DFT results

formula  symmetry  functional  bulk elastic modulus [GPa]
Cs2SnI6  Fm-3m  GGA-PBEsol  11